Simulation summary

GaNi2Zr2Sb (I-42d) | DFT (r2SCAN) | electron DOS effective mass: 1.4 m_0 | effective conduction band density of states (300 K): 4.3e+19 cm^-3 | ΔE to next CB: 0.00 eV | effective mass of holes: 1.4 m_0 | hole density-of-states effective mass: 5.5 m_0 | valence-band effective DOS at 300 K: 3.2e+20 cm^-3
Mg3SrCl8 (R-3m) | r2SCAN+rVV10 | electron DOS effective mass: 0.47 m_0 | effective conduction band density of states (300 K): 8e+18 cm^-3 | ΔE to next CB: 0.81 eV | effective mass of holes: 2.9 m_0 | hole density-of-states effective mass: 8.2 m_0 | valence-band effective DOS at 300 K: 5.9e+20 cm^-3
C12H12EuNaO12 (C2221) | r2SCAN+rVV10 | electron DOS effective mass: 17 m_0 | effective conduction band density of states (300 K): 1.8e+21 cm^-3 | spacing of the two lowest conduction bands in the spin channel of the CBM: 0.00 eV | energy of the opposite-spin conduction band minimum above the CBM: 2.67 eV | effective mass of holes: 3.1 m_0 | in-plane hole mass: 2.1 m_0
NbRbFr2F6 (Fm-3m) | DFT (r2SCAN) | electron DOS effective mass: 8.2 m_0 | effective conduction band density of states (300 K): 5.9e+20 cm^-3 | spacing of the two lowest conduction bands in the spin channel of the CBM: 0.42 eV | hole density-of-states effective mass: 38 m_0 | valence-band effective DOS at 300 K: 5.8e+21 cm^-3 | valence-band separation Ev1 − Ev2 within the VBM spin channel: 0.00 eV
PaMnCl6 (P-31m) | r2SCAN+U+rVV10 | electron DOS effective mass: 4.5 m_0 | effective conduction band density of states (300 K): 2.4e+20 cm^-3 | spacing of the two lowest conduction bands in the spin channel of the CBM: 0.35 eV | energy of the opposite-spin conduction band minimum above the CBM: 0.63 eV | effective mass of holes: 21 m_0 | hole density-of-states effective mass: 8.1 m_0
NiMnSe2 (P-3m1) | DFT (r2SCAN) | electron DOS effective mass: 1.2 m_0 | effective conduction band density of states (300 K): 3.2e+19 cm^-3 | spacing of the two lowest conduction bands in the spin channel of the CBM: 0.58 eV | energy of the opposite-spin conduction band minimum above the CBM: 0.62 eV | effective mass of holes: 0.60 m_0 | hole density-of-states effective mass: 0.69 m_0
Dy3SmTl4S8 (R-3m) | r2SCAN+rVV10 | electron DOS effective mass: 1.3 m_0 | effective conduction band density of states (300 K): 3.7e+19 cm^-3 | ΔE to next CB: 0.02 eV | effective mass of holes: 0.36 m_0 | hole density-of-states effective mass: 0.39 m_0 | valence-band effective DOS at 300 K: 6.2e+18 cm^-3
Cs2AgCrI6 (Fm-3m) | r2SCAN+U+rVV10 | electron DOS effective mass: 0.69 m_0 | effective conduction band density of states (300 K): 1.4e+19 cm^-3 | spacing of the two lowest conduction bands in the spin channel of the CBM: 0.52 eV | effective mass of holes: 1.1 m_0 | hole density-of-states effective mass: 4.1 m_0 | valence-band effective DOS at 300 K: 2e+20 cm^-3